DFT results

Within DD-r2SCANH, Cs2Rb2HgBi2 [R-3m] is found to have a calculated max. energy gap near EF of 1.397 eV and a calculated HOMO-LUMO energy gap ΔEHL of 1.397 eV.
Within DFT (PBEsol), Ge substituting for In (site 1 of 3) in IrIn6 [P4/mmm] (1 in 24) is found to have a mean density of states in a window of roughly ±0.4 eV centred on EF of 0.426 states/eV per atom.
Within LDA+U, Ta substituting for Ti (TaTi) in ferric titanate (Fe2TiO5) [C2/c, no. 15] (sublattice concentration 1/4) is found to have a net spin magnetic moment per cell of 0.987 μB and a largest atomic spin magnetic moment of 4.085 μB.
Pt substituting for Ni (PtNi) in Rh2NiSn [Fm-3m, no. 225] (sublattice concentration 1/8) was studied in DFT (PBEsol), where its ΔE_sub equals 0.18 eV.
Within MACE-MPA-0 (machine-learned potential), a neutral Mg-on-Rh antisite (14-fold site) in MgRh3B [Amm2] (30-atom cell, from the pure elements) is found to have a defect formation enthalpy ΔHf of 0.39 eV.
A neutral Au vacancy defect (VAu) in CrAuSe4 [P2/m, no. 10] (24-site supercell) was studied in M06 (remark: doubtful), where its net spin magnetic moment per cell equals 0.000 μB and its largest atomic spin magnetic moment equals 3.326 μB.
Within BEEF-vdW, Zr2TiAu(110) [P4/mmm, no. 123] (8.8 Å slab) is found to have an E_vac − EF of 4.03 eV.
A neutral H interstitial defect (H(i)) in CsCdN3O6 [R3, no. 146] (33-atom simulation cell, with respect to the elemental phases) was studied in PET-OMat-S (machine-learned potential), where its defect formation enthalpy ΔHf equals 0.47 eV.
A (001) film of CaPtH4 (about 10 Å thick (on the ordered crystal's own axes)) was studied in HSE12, where its calculated lowest direct bandgap equals 2.776 eV.
Within DFT (PBEsol), Si substituting for N (SiN) in Li7AuN2 [Cmmm, no. 65] (sublattice concentration 1/12) (remark: doubtful) is found to have a net spin magnetic moment per cell of 0.363 μB and a largest atomic spin magnetic moment of 0.032 μB.
Within rev-vdW-DF2, an isolated sheet of Sn2PtSe6 [R-3, no. 148] (1 ML) is found to have an EA of 4.88 eV.
LaRuIn5 [P4/mmm, no. 123] was studied in optB88-vdW, where its mean density of states in a window of roughly ±0.4 eV centred on EF equals 0.424 states/eV per atom.
Within r2SCAN+rVV10, the (110) surface of HfNiGe [F-43m] (8.2 Å film) is found to have a valence band maximum below the vacuum level of 4.23 eV.
Within DFT (PBEsol), Pb substituting for Si (next to 4 C) in Sn2Si3C2Ge3 [I-4m2] (1 in 15) is found to have a mean density of states in a window of roughly ±0.4 eV centred on EF of 0.165 states/eV per atom.
A neutral W vacancy defect (VW) in a sheet of NbWS2Te2 (36-site supercell) was studied in DFT (PBEsol), where its E_vac − EF equals 5.03 eV.
AgAu2VSe4 [P-42m, no. 111] was studied in SevenNet-l3i5 (machine-learned potential), where its E_f equals -0.31 eV atom⁻¹.
A neutral Cu interstitial in CoCu3In6 [P3m1] (30-atom cell) was studied in hybrid DFT (HSE06), where its mean density of states in a window of roughly ±0.4 eV centred on EF equals 0.245 states/eV per atom.
The (010) surface of V3Se4 [C2/m] (5.0 Å film) was studied in DFT (r2SCAN) (remark: not the ground state), where its calculated E_gap equals 0.00 eV.
Ba2NiB2O6 [C2/m] was studied in AM05 (remark: doubtful: it includes the strain energy of another functional's geometry), where its E_f equals -2.36 eV atom⁻¹.
Within vdW-DF3-opt1, BaCaSb [P4/nmm, no. 129] is found to have an E_f of -0.91 eV atom⁻¹.
MnCo5Ga2(100) [I4/mmm, no. 139] (6.0 Å slab) was studied in PBEsol+DMFT, where its maximum long-time d-shell magnetic moment in the paramagnetic phase equals 3.624 μB and its largest instantaneous d-electron local moment equals 3.771 μB.
Within hybrid DFT (HSE06), BaSr3PBr5 [Imm2] is found to have an average bond length from Ba to its 6 closest atoms of 3.289 Å.
Within DFT (r2SCAN), V3Cr2 [I4/mmm] is found to have a mean density of states in a window of roughly ±0.2 eV centred on EF of 1.164 states/eV per atom.
Al substituting for Co (AlCo) in B2 ScCo (sublattice concentration 1/16) was studied in TM (remark: doubtful: the moment doesn't fit the electron count, so bands are partly filled on this k-mesh), where its net spin magnetic moment per cell equals 6.658 μB and its largest atomic spin magnetic moment equals 0.918 μB.
Within hybrid DFT (HSE06), Pt3Ge2Si2(001) [C2/m, no. 12] (10.0 Å slab) (remark: doubtful) is found to have an E_vac − EF of 4.59 eV.
A neutral Zn vacancy defect (VZn) in ZrTiZn4 [F-43m, no. 216] (24-site supercell) was studied in DFT (r2SCAN), where its average outward relaxation of the first-neighbor shell around the defect equals -0.072 Å and its displacement d_max of the most displaced host atom equals 0.075 Å.
The (100) surface of CaAl2Se4 [I422] (3.7 Å film) was studied in hybrid DFT (HSE06), where its calculated lowest direct bandgap equals 3.800 eV.
SrNiAl2(11-20) [R3m, no. 160] (4.2 Å slab) was studied in r2SCAN+rVV10, where its calculated E_gap equals 0.00 eV.
Within DFT (PBEsol), Cu substituting for Ni (CuNi) in Cu3Au-type Ni3Sn (sublattice concentration 1/24) is found to have a mean density of states in a window of roughly ±0.4 eV centred on EF of 0.679 states/eV per atom.
Within rev-vdW-DF2, Ga substituting for Zn (GaZn) (site 3 of 3) in Hg2Zn3S5 [Cm, no. 8] (sublattice concentration 1/9) (remark: doubtful: it includes the strain energy of another functional's geometry) is found to have a ΔE_sub of 0.83 eV.
LaPdAg2In4(10-10) [R-3m, no. 166] (6.7 Å slab) was studied in hybrid DFT (HSE06), where its calculated E_gap equals 0.00 eV.
Si substituting for Ge (9-fold site) in CuCo2Ge2 [P2/c] (1 in 12) was studied in PBEsol+DMFT, where its maximum long-time d-shell magnetic moment in the paramagnetic phase equals 0.232 μB and its largest instantaneous d-electron local moment equals 1.379 μB.